DFT results

According to r2SCAN, Ag3VS4 in P-43m, #215 has a net magnetization of 0.00 μB/atom. At the r2SCAN level, Rh3CuH in P-3m1, #164 (remark: the magnetic order is undecided) shows a net magnetization of 0.11 μB/atom. At the r2SCAN+rVV10 level, Cs2LiAlAsP in Cmce, #64 shows a net magnetization of 0.00 μB/atom. At the r2SCAN level, Cu2MgSnSe4 in I-4 shows a net magnetization of 0.00 μB/atom. According to r2SCAN, Zr13Nb3N16 in Pm-3m, #221 has a net magnetization of 0.00 μB/atom. At the r2SCAN level, MgB12C2 in C2/c, #15 shows a net magnetization of 0.00 μB/atom. According to r2SCAN, Sc3Ti3N5 in P21/c, #14 has a net magnetization of 0.00 μB/atom. At the r2SCAN level, Hf3Ti3C2N3 in P1, #1 shows a net magnetization of 0.00 μB/atom. At the r2SCAN+rVV10 level, Rb13LiAg7Tb7Cl42 in R3 (remark: 4f moments left out) shows a net magnetization of 0.00 μB/atom. At the r2SCANh level, Y4N2Te3 in Pnnm, #58 shows a net magnetization of 0.00 μB/atom. At the r2SCAN level, Cr2Zr2SiO12 in Pbcn, #60 shows a net magnetization of 0.00 μB/atom. According to r2SCAN+rVV10, K2TlBiSe3 in P213, #198 has a net magnetization of 0.00 μB/atom. At the r2SCAN+rVV10 level, K9Sc6Sb7Se24 in C2/m, #12 shows a net magnetization of 0.00 μB/atom. According to r2SCAN, Y2Pt5Ga4 in P-3m1, #164 has a net magnetization of 0.00 μB/atom. According to r2SCAN, Sr2FeWO6 in P21/c has a net magnetization of 0.40 μB/atom. According to HSE06, Mg4InSbTe4 in C2221, #20 has a net magnetization of 0.00 μB/atom. At the HSE06 level, Zr2TiO6 in P42/mnm, #136 shows a net magnetization of 0.00 μB/atom. According to r2SCAN+U, Cr3Sb5O16 in C2/c has a net magnetization of 0.00 μB/atom. At the r2SCAN+rVV10 level, Pb8Bi9Te9 in C2/m shows a net magnetization of 0.00 μB/atom. At the r2SCAN level, Ti4SiBi2 in I4/mcm, #140 (remark: the magnetic order is undecided) shows a net magnetization of 0.00 μB/atom. According to r2SCAN, Mo3P4 in P63/mmc has a net magnetization of 0.00 μB/atom. At the r2SCAN+rVV10 level, NaSbO2(OH)2 in P-1, #2 shows a net magnetization of 0.00 μB/atom. According to r2SCAN, ScAl19As20 in P-4, #81 has a net magnetization of 0.00 μB/atom. According to r2SCAN, Zn2CrO4 in P4122, #91 has a net magnetization of 0.29 μB/atom.